Computed values

At the MACE-MPA-0 (machine-learned potential) level, BaSr2Sn3O9 (space group Cmmm, No. 65) shows a modulus of rigidity (Hill average) of 83.93 GPa, a modulus of elasticity (Hill average) of 209.0 GPa, a ν (Hill average) of 0.245, an aggregate compressional wave velocity V_P of 6.248 km s⁻¹, a transverse wave speed c_T in a polycrystalline solid of 3.631 km s⁻¹ and a Debye temperature derived from elastic moduli of 496.1 K. According to TPSS, Ca3CTe (space group Pm-3m, No. 221) (remark: doubtful) has a modulus of rigidity (Hill average) of 36.91 GPa, a modulus of elasticity (Hill average) of 86.54 GPa, an elastic modulus C11 of 95.29 GPa, an elastic modulus C12 of 18.40 GPa, an elastic modulus C44 of 35.92 GPa and a ν (Hill average) of 0.172. At the MACE-MPA-0 (machine-learned potential) level, Mn2Pd3Ni3 (space group P-4m2) shows a modulus of rigidity (Hill average) of 68.85 GPa, a modulus of elasticity (Hill average) of 180.2 GPa, an elastic modulus C11 of 207.8 GPa, an elastic modulus C12 of 136.2 GPa, an elastic modulus C13 of 124.8 GPa and an elastic modulus C33 of 225.4 GPa. According to MACE-MPA-0 (machine-learned potential), LaAu3Al7 (space group R-3c, No. 167) has a modulus of rigidity (Hill average) of 53.27 GPa, a modulus of elasticity (Hill average) of 137.4 GPa, an elastic modulus C11 of 162.2 GPa, an elastic modulus C12 of 81.45 GPa, an elastic modulus C13 of 67.73 GPa and an elastic modulus C33 of 229.7 GPa. According to DFT-PBE, Ba2ZrPbO6 (space group P4/mmm) has a modulus of rigidity (Hill average) of 76.39 GPa, a modulus of elasticity (Hill average) of 190.2 GPa, an elastic modulus C11 of 242.2 GPa, an elastic modulus C12 of 67.75 GPa and an elastic modulus C13 of 66.38 GPa. According to MACE-MPA-0 (machine-learned potential), Y2AlGaO6 (space group R3, No. 146) has a modulus of rigidity (Hill average) of 67.46 GPa, a modulus of elasticity (Hill average) of 178.0 GPa, an elastic modulus C11 of 281.8 GPa, an elastic modulus C12 of 132.4 GPa, an elastic modulus C13 of 111.0 GPa and an elastic modulus C33 of 220.7 GPa. According to MACE-MPA-0 (machine-learned potential), Au2In2SSe3 (space group C2, No. 5) (remark: doubtful: it relaxed to a cell whose proportions differ from the given one's by over 8%) has a modulus of rigidity (Hill average) of 10.81 GPa and a modulus of elasticity (Hill average) of 27.22 GPa. At the PET-OMat-S (machine-learned potential) level, MgVPI (space group P4/mmm) shows a modulus of rigidity (Hill average) of 29.53 GPa, a modulus of elasticity (Hill average) of 75.90 GPa and a highest Γ-point phonon frequency of the simulation cell of 327.6 1/cm. At the MACE-MPA-0+D3(BJ) (machine-learned potential) level, fluorite TiO2 (space group Fm-3m, No. 225) shows a modulus of rigidity (Hill average) of 97.16 GPa, a modulus of elasticity (Hill average) of 258.7 GPa, a ΔE (vs. P3121 phase) of 90.29 meV/atom and a ν (Hill average) of 0.331. Measurements on TiO2 (phase not stated) find a shear modulus of 111.5 GPa (ceramic, pore-free) and a Young's modulus of 290 GPa (ceramic). Measurements on TiO2 (rutile, P42/mnm) find a Poisson's ratio of 0.28. According to SevenNet-l3i5 (machine-learned potential), Pb2ZrNbO6 (space group R3m, No. 160) has a modulus of rigidity (Hill average) of 37.90 GPa, a modulus of elasticity (Hill average) of 103.2 GPa and a ΔE (vs. Fm-3m phase) of -9.33 meV/atom. At the MACE-MPA-0+D3(BJ) (machine-learned potential) level, MgCdZnO3 (space group P2_1, No. 4) shows a modulus of rigidity (Hill average) of 28.96 GPa, a modulus of elasticity (Hill average) of 79.98 GPa, a ν (Hill average) of 0.381, an aggregate compressional wave velocity V_P of 5.370 km s⁻¹, a transverse wave speed c_T in a polycrystalline solid of 2.355 km s⁻¹ and a Debye temperature derived from elastic moduli of 334.5 K. At the PET-OMat-S (machine-learned potential) level, PdPt3Ge4 (space group Pm, No. 6) shows a modulus of rigidity (Hill average) of 45.58 GPa, a modulus of elasticity (Hill average) of 123.1 GPa, a ν (Hill average) of 0.350, an aggregate compressional wave velocity V_P of 4.039 km s⁻¹, a transverse wave speed c_T in a polycrystalline solid of 1.938 km s⁻¹ and a Debye temperature derived from elastic moduli of 253.3 K.